DFT results

Crystal & Symmetry & System & Functional & Remark & Ionization energy [eV] & expt. \\
\hline
Sr3CrN3 & P63/m & (0001) surface, 10.5 Å film & GGA-PBE & doubtful & 2.52 & - \\
Ga2 Se1 Te1 & P3m1 & ultrathin sheet, thickness of 3 layers & LDA & doubtful & 5.61 & - \\
B4 MgO(101̄0) surface & - & t_film = 11.4 Å & GGA-PBEsol & - & 5.47 & MgO (Fm-3m): ionisation energy = 6.7 eV (MIES) \\
MoSeTe & R3m & sheet, 1 layer & r²SCAN & doubtful & 5.69 & - \\
Li1 Sb1 Te2(112̄0) surface & P3̄m1 & t_film = 8.5 Å & GGA-PBEsol & - & 4.71 & - \\
C2 Si1 Ti1(112̄0) surface & P3m1 & t_film = 9.7 Å & MS2 & - & 4.31 & - \\
S1 Se1 Sn1 & - & ultrathin sheet & LAK & doubtful & 6.44 & - \\
MgZn4Te5 & R3m & (11-20) surface, 6.6 Å film & RPBE & - & 5.25 & - \\